First-principles data

Crystal, System, Method, Remark, Result
the reaction Ti(N(CH3)2)2Cl2* → Ti(N(CH3)2)2Cl* + Cl* on Al-terminated γ-TiAl(110) precovered with 7.3 CH3 per nm², 1.37 nm² cell, rev-vdW-DF2, "the barrier may be far too high, as the path may not begin at the reactant's lowest pose; the surface itself rearranges; counts from the reactant's rearranged layer", "d(Ti–Cl) at the transition state for the bond being cleaved 3.24 Å; abs(ν_imag) at the TS, rigid slab 14 1/cm; change in forward activation energy on including zero-point energy 0.01 eV"
TiCl₄* → TiCl₃* + Cl* on Si/Ti-terminated Ti₅Si₃(0001), -, rev-vdW-DF2, the program warned about an electronic state; it probably has a faster way to split, "d(Ti–Cl) at the transition state for the bond being cleaved 2.54 Å; abs(ν_imag) at the TS, rigid slab 8 1/cm; net QTAIM charge on the adsorbate in the transition state -0.77 e; change in forward activation energy on including zero-point energy -0.02 eV"
the reaction Ti(N(CH3)2)2Cl2* + Si* → Ti(N(CH3)2)2Cl* + SiCl* on Si-terminated C54-TiSi2(111) precovered with 8.8 Si per nm², 1.82 nm² cell, rev-vdW-DF2, "the search may have missed a lower arrangement of the layer; the barrier may be too low, as DFT didn't follow the whole path", "d(Ti–Cl) at the transition state for the bond being cleaved 2.92 Å; chlorine-silicon distance in the activated complex (bond being formed) 2.26 Å; abs(ν_imag) at the TS, rigid slab 29 1/cm; net QTAIM charge on the adsorbate in the transition state -0.43 e; change in forward activation energy on including zero-point energy 0.05 eV"
cleavage of Ti(CH₃)Cl* into Ti(CH₃)* + Cl* on an Al₃Ti(110) slab terminated by Al and pre-covered by 5.7 Al(CH₃) per nm², 1.4 nm² surface supercell, rev-vdW-DF2, "the layer has a lower arrangement that the search missed; the barrier may be too high, as the path starts above the reactants' lowest state; the layer rearranges into a higher form than its reference, and a lower one may exist; the search may have missed a lower arrangement of the layer", "d(Ti–Cl) at the transition state for the bond being cleaved 3.84 Å; abs(ν_imag) at the TS, rigid slab 19 1/cm; change in forward activation energy on including zero-point energy -0.02 eV"